## amorphous SiO2 with 4.1×10¹⁴ OH/cm², bis(tert-butylimido)bis(dimethylamido)molybdenum adsorbed on a full inhibitor layer of trimethoxy(propyl)silane (bound by Si(nPr)(OMe)3 + H* → SiC5H13O2* + CH4O; 2.8 per nm²), A = 1.45 nm², P = 10 Pa
transition-state theory on ωB97M-V//r2SCAN+rVV10 results
remark: not checked against measurements; one patch of a glass that a learned potential made; the slab has a lower form; with estimated vibrations
log10 θ_mol,eq (fractional, non-reactive) at 250 °C: -7.5

## amorphous Si3N4 surface with 4.3 NH2 nm⁻² and 4.3 NH nm⁻², Mo(CO)6 adsorbed on a full inhibitor layer of 1,2,4-triazole (bound by triazole + NH2* → C2H2N3* + NH3; 3.4 per nm²), less one molecule per cell,, A = 1.16 nm², P = 10 Pa
transition-state theory on optB88-vdW//r2SCAN+rVV10 results
remark: not checked against measurements; one patch of a glass that a learned potential made; the slab has a lower form; with estimated vibrations
log10 θ_mol,eq (fractional, non-reactive) at 250 °C: -5.0